Calculated properties

| crystal | symmetry | theory | number of Li atoms inserted per formula unit |
|---|---|---|---|
| CuInF6 | P312, no. 149 | the filling of voids (a learned potential's choice of filling) | 1 |